According to optB88-vdW, RuNi2Pt2Pd intermetallic [I-4m2, No. 119] has a magnetization M of 0.07 Bohr magnetons per atom. According to rev-vdW-DF2, Ti2VS4Te2 [C2/m, No. 12] has a magnetization M of 0.22 Bohr magnetons per atom. At the r2SCAN+SOC level, the (110) face of VCrFeSi (vanadium chromium iron silicide) [F-43m, No. 216] (4.0 Å thick film) (remark: doubtful) shows a magnetization M of 0.72 Bohr magnetons per atom. At the r2SCAN+rVV10 level, the (101) surface of Ta5Fe [P4/mmm] (12.1 Å film) shows a magnetization M of 0.13 Bohr magnetons per atom. According to DFT-r2SCAN, the (001) face of TlFeBr3 (thallium iron bromide) [Pnma, No. 62] (22.6 Å thick film) has a magnetization M of 0.80 Bohr magnetons per atom. According to DFT-PBEsol, WTi2VO8 (tungsten titanium vanadium oxide) [Cmmm, No. 65] (remark: not the ground state) has a magnetization M of 0.22 Bohr magnetons per atom. At the DFT-PBEsol level, the (100) face of Mn4CuO8 (manganese copper oxide) [C2/m, No. 12] (11.3 Å thick film) shows a magnetization M of 0.95 Bohr magnetons per atom. According to DFT-r2SCAN, a (100)-oriented slab of IrNi4 intermetallic (slab thickness ca. 8 Å, Miller indices {310} in the underlying cubic lattice, Fe substitution at the outermost Ni positions) has a magnetization M of 1.14 Bohr magnetons per atom. At the r2SCAN+rVV10 level, SrCoTeO5 [C2/c, No. 15] shows a magnetization M of 0.38 Bohr magnetons per atom. According to DFT-PBEsol, Nb4Mn5Al [P4/mmm] has a magnetization M of 0.12 Bohr magnetons per atom. According to WC, KLiTiCrSe4 [P2/m] has a magnetization M of 0.50 Bohr magnetons per atom. According to DFT-PBEsol, TiAl3Co2Cu4 intermetallic [Amm2, No. 38] has a magnetization M of 0.08 Bohr magnetons per atom. At the DFT-PBEsol level, the (100) face of RhCo8 intermetallic [I4/mmm, No. 139] (11.2 Å thick film) shows a magnetization M of 1.58 Bohr magnetons per atom. According to DFT-HSE06, DyAsO4 [I4_1/amd, No. 141] has a magnetization M of 0.83 Bohr magnetons per atom. At the DFT-PBEsol level, a (0001)-oriented slab of MnAu3 intermetallic (thickness ≈ 9 Å, Pt substituted for the outermost Au) shows a magnetization M of 1.09 Bohr magnetons per atom. According to DFT-PBEsol, the (11-20) face of VS (vanadium sulfide) [P-6m2, No. 187] (6.2 Å thick film) has a magnetization M of 0.41 Bohr magnetons per atom. According to vdW-DF2, the (110) face of VO2(R) (12.8 Å thick film) has a magnetization M of 0.33 Bohr magnetons per atom. At the DFT-PBEsol level, the (110) face of Gd2AgZn intermetallic [P4/mmm, No. 123] (5.1 Å thick film) shows a magnetization M of 3.68 Bohr magnetons per atom. According to optB88-vdW, the (11-20) face of Co3AgCu2 intermetallic [P3m1, No. 156] (5.1 Å thick film) has a magnetization M of 0.85 Bohr magnetons per atom. According to DFT (LDA), RhMnSe4 (rhodium manganese selenide) [P2/m, No. 10] has a magnetization M of 0.46 Bohr magnetons per atom. At the DFT-HSE06 level, the (311) face of L12-ordered CrPt3 (3.5 Å thick film) shows a magnetization M of 0.81 Bohr magnetons per atom. At the DFT-r2SCAN level, the (100) face of Sc2MnGe2 (scandium manganese germanide) [P4/mbm, No. 127] (6.5 Å thick film) (remark: not the ground state) shows a magnetization M of 0.83 Bohr magnetons per atom. At the HISS level, the (010) face of Mn2Co3Al intermetallic [Cmmm, No. 65] (11.9 Å thick film) shows a magnetization M of 1.98 Bohr magnetons per atom. According to MS-B86bl, the (11-20) face of MnPtGe (manganese platinum germanide) [P-6m2, No. 187] (10.6 Å thick film) has a magnetization M of 1.33 Bohr magnetons per atom. According to rMS-RPBEl, DyMn2Ge2 (dysprosium manganese germanide) [I4/mmm, No. 139] has a magnetization M of 1.82 Bohr magnetons per atom. At the DFT-HSE06 level, the (100) face of MgMnSi (magnesium manganese silicide) [P4/nmm, No. 129] (9.5 Å thick film) (remark: doubtful: the result may owe much to the strain of another method's geometry) shows a magnetization M of 1.20 Bohr magnetons per atom. According to DFT (LDA), the (110) surface of NbVFe2 [P4/mmm] (7.9 Å film) (remark: doubtful) has a magnetization M of 0.22 Bohr magnetons per atom. According to r2SCAN+rVV10, the (110) face of NaNiO2 (sodium nickel oxide) [P2_1/c, No. 14] (11.7 Å thick film) has a magnetization M of 0.25 Bohr magnetons per atom. At the DFT-HSE06 level, the (001) face of IrCo4 intermetallic [I4/mmm, No. 139] (8.5 Å thick film) shows a magnetization M of 1.72 Bohr magnetons per atom. At the DFT (LDA) level, Ti2RuFe2IrZnGa [I2_12_12_1, No. 24] shows a magnetization M of 0.19 Bohr magnetons per atom. According to DFT-PBEsol, SmCsSe2 (samarium cesium selenide) [R-3m, No. 166] has a magnetization M of 1.25 Bohr magnetons per atom. At the DFT-HSE06 level, the (100) surface of TlCuBiCl6 [C2] (3.5 Å film) shows a magnetization M of 0.11 Bohr magnetons per atom.